DFT results

Crystal  Symmetry  System  Functional  Remark  Result
LiAlSe2  Pna2_1  (010) surface, 4.1 Å thick  revTPSS  -  electron affinity (EA) 2.99 eV
Ni2SnSb  P-6m2  (11-20) surface, 7.8 Å thick  HSE12s  -  calculated E_g 0.00 eV
Ge3Bi11SeTe21  P31m  -  hybrid DFT (HSE06)  doubtful  calculated widest gap in the density of states around E_F 0.334 eV
Sr3AlO  Pm-3m  -  hybrid DFT (HSE06)  -  electronic density of states near the Fermi level (within about 0.4 eV) 0.546 states/eV per atom
ordered Sn0.5Ge0.5N  Ima2  Sn-site Bi (Bi_Sn), sublattice concentration 1/8  DFT (PBEsol)  doubtful: the moment doesn't fit the electron count, so bands are partly filled on this k-mesh  total magnetization of the cell 0.507 μ_B; maximum spin magnetic moment on a single atom 0.029 μ_B
YSc3Al2N6  C2/m  -  HISS  -  calculated widest gap in the density of states around E_F 2.015 eV; calculated E_LUMO − E_HOMO 2.015 eV
LuCu2Si2  I4/mmm  (100) surface, 5.8 Å film  hybrid DFT (HSE06)  doubtful: it includes the strain energy of another functional's geometry  surface formation energy 1.78 J/m²
Y2ZrSb3  I4/mmm  -  MACE-MPA-0 (machine-learned potential)  without LO-TO splitting  top zone-centre optical mode 179 1/cm